Computed values

| compound | space group | case | method | remark | result |
|---|---|---|---|---|---|
| monoclinic InGaSTe | Pm | under biaxial strain of +2.4% in the (001) plane, other dimensions fixed | PBE | - | energy difference ΔE with respect to the unstrained lattice 5.083 meV/atom; avg. in-plane stress (+ = tension) 1.195 GPa |
| monoclinic ScGa₃O₆ (scandium gallium oxide) | Cm | under biaxial strain of +3% in the (001) plane, other dimensions fixed | PBEsol | - | energy difference ΔE with respect to the unstrained lattice 13.77 meV/atom; avg. in-plane stress (+ = tension) 5.869 GPa |
| tetragonal RbCaInP₂ (rubidium calcium indium phosphide) | P4̄m2 | under biaxial strain of -2.4% in the (001) plane | PBE | - | energy difference ΔE with respect to the unstrained lattice 7.947 meV/atom; avg. in-plane stress (+ = tension) -1.559 GPa |
| 1T-HfSe2 | P-3m1 | -1.5% biaxial strain in the (0001) plane | rev-vdW-DF2 | - | energy difference ΔE with respect to the unstrained lattice 5.197 meV/atom; avg. in-plane stress (+ = tension) -2.257 GPa |
| TaNb2Ru9 | Cmmm | -0.8% biaxial strain in the (100) plane | PET-OMat-S (machine-learned potential) | - | energy difference ΔE with respect to the unstrained lattice 2.743 meV/atom; avg. in-plane stress (+ = tension) -3.806 GPa |
| GaAlO3 | R32 | -2.4% biaxial strain in the (11-20) plane | MACE-MPA-0 (machine-learned potential) | - | energy difference ΔE with respect to the unstrained lattice 14.39 meV/atom; avg. in-plane stress (+ = tension) -10.66 GPa |
| orthorhombic Cr₃AlB₄ (chromium aluminum boride) | Pmmm | +1.5% axial strain in the [010] direction | SevenNet-l3i5 (machine-learned potential) | - | energy difference ΔE with respect to the unstrained lattice 1.853 meV/atom; σ_uniaxial (tensile > 0) 4.553 GPa |
| molybdenum(IV) selenide | - | two-dimensional crystal, -3% in-plane biaxial strain | Stillinger-Weber (force field) | - | energy difference ΔE with respect to the unstrained lattice 25.73 meV/atom; mean in-plane 2D stress (positive = tensile) -4.625 N/m |
| rhombohedral CdZnSnGeO₆ | R3 | +1.8% shear, axes [0001] and [11̄00] | PBEsol | - | energy difference ΔE with respect to the unstrained lattice 0.305 meV/atom; shearing stress (τ) 0.471 GPa |
| rhombohedral La₂ScAlO₆ (lanthanum scandium aluminum oxide) | R3̄ | +0.5% axial strain in the [11̄00] direction | PBE | - | energy difference ΔE with respect to the unstrained lattice 0.249 meV/atom; σ_uniaxial (tensile > 0) 1.242 GPa |
| rhombohedral GST-124 | R3̄m | under biaxial strain of -1% in the (0001) plane | MACE-MPA-0 (machine-learned potential) | - | energy difference ΔE with respect to the unstrained lattice 0.795 meV/atom; avg. in-plane stress (+ = tension) -0.419 GPa |
| rhombohedral In₅PAs₂Sb₂ | R3m | under biaxial strain of -1.5% in the (0001) plane | PET-OMat-S (machine-learned potential) | - | energy difference ΔE with respect to the unstrained lattice 3.915 meV/atom; avg. in-plane stress (+ = tension) -1.355 GPa |
| orthorhombic W-Mo compound WMo | Cmmm | under biaxial strain of +1.5% in the (010) plane | CHGNet 0.3.0 (machine-learned potential) | - | energy difference ΔE with respect to the unstrained lattice 6.686 meV/atom; avg. in-plane stress (+ = tension) 4.335 GPa |
| cubic cesium lead tribromide | - | +2.25% shear, axes [001] and [110] | PET-OMat-S (machine-learned potential) | - | energy difference ΔE with respect to the unstrained lattice 0.280 meV/atom; shearing stress (τ) 0.089 GPa |
| tetragonal sodium bismuth disulfide | I4₁/amd | under biaxial strain of +3% in the (001) plane, other dimensions fixed | PET-OMat-S (machine-learned potential) | - | energy difference ΔE with respect to the unstrained lattice 17.91 meV/atom; avg. in-plane stress (+ = tension) 3.631 GPa |
| tetragonal KMgScN₂ (potassium magnesium scandium nitride) | P4̄m2 | +2.4% axial strain in the [001] direction | PBEsol | - | energy difference ΔE with respect to the unstrained lattice 2.216 meV/atom; σ_uniaxial (tensile > 0) 1.539 GPa |
| rhombohedral CePbAl₂O₆ (cerium lead aluminum oxide) | R32 | under biaxial strain of -1.2% in the (0001) plane | SevenNet-l3i5 (machine-learned potential) | - | energy difference ΔE with respect to the unstrained lattice 4.013 meV/atom; avg. in-plane stress (+ = tension) -4.911 GPa |
| trigonal W₄Se₇Te | P3m1 | under biaxial strain of +2% in the (0001) plane, other dimensions fixed | PBE+D3(BJ) | - | energy difference ΔE with respect to the unstrained lattice 10.95 meV/atom; avg. in-plane stress (+ = tension) 4.204 GPa |
| tetragonal Ba₂TiTaO₆ (barium titanium tantalum oxide) | P4/mmm | under biaxial strain of -2% in the (110) plane | PBEsol | doubtful | energy difference ΔE with respect to the unstrained lattice 13.41 meV/atom |
| HfZrTiSe6 | - | sheet, -0.75% biaxial strain in its plane | PBEsol | - | energy difference ΔE with respect to the unstrained lattice 0.835 meV/atom; mean in-plane 2D stress (positive = tensile) -0.234 N/m |
| tetragonal Ba₂SnTiO₆ (barium tin titanium oxide) | P4/mmm | under biaxial strain of -1% in the (001) plane | PBE | - | energy difference ΔE with respect to the unstrained lattice 2.771 meV/atom; avg. in-plane stress (+ = tension) -3.021 GPa |
| rhombohedral HgCdSTe | R3m | under biaxial strain of -0.75% in the (101̄0) plane | PBEsol | - | energy difference ΔE with respect to the unstrained lattice 0.686 meV/atom; avg. in-plane stress (+ = tension) -0.487 GPa |
| hexagonal LaAgO₂ (lanthanum silver oxide) | P6̄m2 | under biaxial strain of -4.5% in the (0001) plane, other dimensions fixed | r2SCAN | doubtful: it includes the strain energy of another functional's geometry | energy difference ΔE with respect to the unstrained lattice 35.67 meV/atom |
| orthorhombic Pb₂SnS₂Te | Immm | under biaxial strain of -3% in the (001) plane | PBE | - | energy difference ΔE with respect to the unstrained lattice 15.84 meV/atom; avg. in-plane stress (+ = tension) -3.040 GPa |